r2SCAN+rVV10 run on shorted metal-ferroelectric-metal structure of Pca2_1 Hf₀.₅Zr₀.₅O₂(001) with Ti-terminated TiN(111) as top and bottom electrodes, 8 cation planes thick, ordered alloy, rock-salt TiN strained to fit the film, abrupt single-domain model, polarization counted from cubic fluorite, with 1 O added for each outermost cation at its top interface, polarized toward the top interface, at the interface that the polarization points away from (remark: not checked against measurements) finished: interfacial O–Ti contact density (O in the film, Ti in the electrode) = 22.7 per nm², minimum O(film)–Ti(electrode) interatomic distance d_min = 2.08 Å, interatomic distance averaged over O(film)···Ti(electrode) contacts = 2.16 Å, interfacial Zr–Ti contact density (Zr in the film, Ti in the electrode) = 13.9 per nm², minimum Zr(film)–Ti(electrode) interatomic distance d_min = 2.90 Å, interatomic distance averaged over Zr(film)···Ti(electrode) contacts = 3.46 Å